First-principles data

When the (110) surface of Fe3Co2Pt4Ni in Pmm2 (4.3 Å film) is calculated with DFT-PBEsol, the mean NN distance is 2.476 Å, the film thickness (nucleus to nucleus) is 2.228 Å and the minimum interatomic distance is 2.385 Å.

We ran DFT-r2SCAN on the (110) facet of ScAg4 in I4/m, #87 (13.8 Å thick film) and found that its mean NN distance is 2.887 Å, its film thickness (nucleus to nucleus) is 12.97 Å and its minimum interatomic distance is 2.872 Å.

When the (11-20) facet of AgZn2Ga in R3m, #160 (8.7 Å thick film) is calculated with DFT-PBEsol, the mean NN distance is 2.605 Å, the film thickness (nucleus to nucleus) is 7.099 Å and the minimum interatomic distance is 2.578 Å.

We ran DFT-PBEsol on the (001) facet of Co8Ga in I4/mmm, #139 (7.0 Å thick film) and found that its mean NN distance is 2.384 Å, its film thickness (nucleus to nucleus) is 5.430 Å and its minimum interatomic distance is 2.365 Å.

When the (11-20) surface of Mn2FeCo in R3m (6.1 Å film) is calculated with DFT-PBEsol (remark: doubtful), the mean NN distance is 2.350 Å, the film thickness (nucleus to nucleus) is 4.982 Å and the minimum interatomic distance is 2.323 Å.

When the (001) surface of La3PAs2 in Immm (6.4 Å film) is calculated with DFT-r2SCAN, the mean NN distance is 3.007 Å, the film thickness (nucleus to nucleus) is 4.313 Å and the minimum interatomic distance is 2.951 Å.

We ran DFT-r2SCAN on the (100) facet of LaZnAs2 in P4/nmm, #129 (6.1 Å thick film) and found that its mean NN distance is 2.700 Å, its film thickness (nucleus to nucleus) is 4.371 Å and its minimum interatomic distance is 2.434 Å.

We ran DFT-PBEsol on a (11-20) film of SrRh2Zn (about 11 Å thick (on the ordered crystal's own axes), with Ru for the outermost Rh) and found that its mean NN distance is 2.550 Å, its thickness excluding van der Waals radii is 9.025 Å and its minimum distance d_min from a substitution site to any atom in the rest of the slab is 2.452 Å.

We ran DFT-r2SCAN on the (110) facet of MgRhSb in F-43m, #216 (13.1 Å thick film) and found that its mean NN distance is 2.623 Å, its film thickness (nucleus to nucleus) is 10.92 Å and its minimum interatomic distance is 2.567 Å.

We ran DFT-PBEsol on the (110) facet of MgIrCoAl in F-43m, #216 (12.6 Å thick film) and found that its mean NN distance is 2.526 Å, its film thickness (nucleus to nucleus) is 11.33 Å and its minimum interatomic distance is 2.456 Å.

When the (010) facet of ordered Cd0.75Zn0.25S0.75Te0.25 in Cm, #8 (8.3 Å thick film) is calculated with DFT-HSE06, the mean NN distance is 2.443 Å, the film thickness (nucleus to nucleus) is 7.331 Å and the minimum interatomic distance is 2.277 Å.

When the (10-10) facet of CoPd in P-3m1, #164 (6.8 Å thick film) is calculated with DFT-r2SCAN, the mean NN distance is 2.458 Å, the film thickness (nucleus to nucleus) is 6.486 Å and the minimum interatomic distance is 2.329 Å.